Computed values

## (101) PaC2 surface [I4/mmm], top layer C, then C
r2SCAN results
electron work function: 6.14 eV

## (10-17) Sn3IrS8 surface [R-3m], top layer S (out of 3 S), then 2 S (out of 3 S), 2 Sn, S (out of 3 S) and S
r2SCAN+rVV10 results
electron work function: 5.35 eV

## Bi4Cu4S9 [Pnma], vacancy on the Bi sublattice, Wyckoff 4c, x = 0.41, y = 0.25, z = 0.9, in the chemical potential limit that most favors the defect
r2SCAN with HSE06 band edges results
remark: further charges may be stable
ΔH_f (E_F = E_VBM + E_g/2): 0.81 eV

## 4H-SiC, complex formed by a Ge atom occupying a Si lattice site and antisite Si on the C sublattice
HSE06 results
remark: Ge_Si–Si_C(0) can rearrange into a lower defect
pair binding energy (Ge_Si^0 + Si_C^0 -> (Ge_Si-Si_C)^0, > 0 is attractive): 0.10 eV

## BiCuPtS3 [P212121], Bi vacancy, in the growth that favours it most
r2SCAN with HSE06 band edges results
formation energy in the +1 charge state with the Fermi level at the valence band maximum: 2.00 eV
formation energy in the -3 charge state with the Fermi level at the valence band maximum: 3.80 eV

## (10-1) Sr4Te3S surface [P2/c], top layer Sr, then Sr2Te3S, from the bulk band edges
HSE06 results
electron affinity (EA): 2.33 eV

## rutile GeO2, complex formed by an As atom occupying a Ge lattice site and a vacancy on the O sublattice
HSE06 results
pair binding energy (As_Ge^+ + V_O^2+ -> (As_Ge-V_O)^3+, > 0 is attractive): -0.80 eV
pair binding energy (As_Ge^+ + V_O^0 -> (As_Ge-V_O)^+, > 0 is attractive): 1.46 eV
pair binding energy (As_Ge^- + V_O^0 -> (As_Ge-V_O)^-, > 0 is attractive): 1.43 eV

## CaLaCuSe2S [Cmcm], (001) surface, ending in half a plane of CaCuS over Se, from the bulk band edges
HSE06 results
ionisation energy: 5.78 eV